* ordered In0.5Ga0.5Se (Cm), ultrathin sheet, 1 monolayer: HSE06@PBE calculated band gap 2.29 eV
* tungsten ditelluride, neutral W antisite on the Te site (W_Te) in a sheet, tungsten-rich, 36 atoms/cell: PBE (remark: doubtful: it includes the strain energy of another functional's geometry) formation energy 4.18 eV
* MoS2Se2W (Pm), ultrathin sheet, thickness of 2 layers: PBE+D3(BJ) electron affinity 3.99 eV
* Sc3AlN4 (C2/m), (010) surface, 7.7 Å film: CHGNet 0.3.0 (machine-learned potential) surface energy 1.49 J/m²
* AuPd (P4/nmm), (100)-oriented surface, 5.7 Å slab: PBE work function 5.19 eV
* 9R-zinc sulfide (R3m), (11-20)-oriented surface, 5.6 Å slab: LDA electron affinity 3.66 eV [observed: ZnS (phase not stated): electron affinity 3.9 eV (300 K)]
* AlGa2InO6 (R3): PBE0@PBE calculated band gap 4.71 eV
* NiAg (P-6m2), (11-20) surface, 9.6 Å film: PBE density of states within about 0.2 eV of the Fermi level 1.122 states/eV per atom, largest spin moment on one atom 0.463 μB
* MnP-type platinum silicide, Al-for-Si substitution (Al_Si), with 25% aluminum: WC density of states within about 0.4 eV of the Fermi level 0.211 states/eV per atom
* SeTa2 (P4/nmm), (100)-oriented surface, 5.0 Å slab: r2SCAN work function 3.82 eV
* kieserite-type H2O5SeZn: PBE density 3.688 g/cm³, mean distance to the nearest neighbour 1.494 Å, lattice constant a 7.045 Å, lattice constant b 8.243 Å, lattice constant c 7.768 Å, β of the conventional cell 115.4 °
* rock-salt barium sulfide, N-for-S substitution (N_S), with 12.5% nitrogen: PBE calculated widest gap near the Fermi level 1.214 eV, calculated gap between filled and empty levels 0.000 eV [observed: undoped BaS (Fm-3m): band gap 4.0 eV]
* 3R-silver indium oxide, (10-10)-oriented surface, 3.9 Å slab: PW91 work function 5.74 eV
* 2H-WSSe (P63mc), sheet, 3 layers: PBE+D3(BJ) cleavage energy 0.66 J/m²
* ordered Ga0.5Al0.5Sb (R3m), (11-20)-oriented surface, 8.8 Å slab: PBE mean distance to the nearest neighbour 2.677 Å, distance between the film's outermost nuclei 7.201 Å, shortest distance between two atoms 2.665 Å
* AlInPSb (Pmm2): LDA calculated gap between filled and empty levels 0.155 eV
* ordered SnS1.5Se0.5 (P3m1), N-for-S substitution (N_S) (site 1 of 3), 1 of 12 replaced: r²SCAN+rVV10 (remark: doubtful) calculated widest gap near the Fermi level 0.335 eV
* RuCoSi2 (P21), (100) surface, 13.7 Å film: PBE (remark: doubtful: it includes the strain energy of another functional's geometry) surface energy 2.47 J/m²
* TiWSi4 (F222), (110) surface, 6.1 Å film: PBE surface energy 2.35 J/m²
* InGa2AlP4 (Cm), (010) surface, 9.8 Å film: r2SCAN mean distance to the nearest neighbour 2.358 Å, distance between the film's outermost nuclei 8.470 Å, shortest distance between two atoms 2.288 Å
* hafnium diselenide, Sb-for-Hf substitution (Sb_Hf) in a sheet, 1 of 12 replaced: PW91 work function 5.65 eV
* Al3AsNP (P3m1), Te-for-P substitution (Te_P), 1 of 4 replaced: LAK (remark: doubtful: it includes the strain energy of another functional's geometry) substitution energy 2.11 eV
* hcp cobalt: rVV10 density of states within about 0.4 eV of the Fermi level 1.016 states/eV per atom, spin polarisation near the Fermi level -42.76 %, largest spin moment on one atom 1.572 μB [observed: ordered moment 1.72 μB (for Co, 0 K, neutron diffraction)]
* ordered NiGa0.5Al0.5 (P4/mmm): PW91 density of states within about 0.4 eV of the Fermi level 0.444 states/eV per atom
* magnesium fluoride, (100) surface slab, ca. 9 Å thick, outermost fluorine exchanged for hydrogen: PBE height between the outermost atoms 9.049 Å, distance from a replaced site to the nearest atom of the rest of the film 1.899 Å
* BaFeF4 (Cmc21), Cu substituting for Fe, 1 in 4: PBE lattice constant a 4.269 Å, lattice constant c 6.038 Å, mean distance from the doped site to its 6 nearest neighbours 2.263 Å, change in volume per atom 1.252 %
* PAsO4 (Pnma), sheet, 2 layers: PBE+D3(BJ) electron affinity 4.56 eV
* ZrTi3O8 (Cmmm): MACE-MPA-0 (machine-learned potential) volume 11.3 Å³ per atom
* 15R-silicon carbide (R3m): HSE06@PBE calculated widest gap near the Fermi level 2.899 eV, calculated gap between filled and empty levels 2.899 eV [observed: band gap 3.0 eV (15R, indirect)]
* ScInO3 (R-3): PBEsol lowest optical phonon at the zone centre (negative if imaginary) 138.7 cm⁻¹
* Cl2Li5N (R-3m), (11-20)-oriented surface, 9.0 Å slab: PBEsol calculated smallest direct gap 1.668 eV
* Na2NbO6Ta (P4/m): LDA volume 11.5 Å³ per atom